First-principles data

| compound | system | theory | nearest-neighbour Ta–B distance, charge state -1 [Å] |
|---|---|---|---|
| cubic boron arsenide | point defect Ta_i | r²SCAN | 2.13 |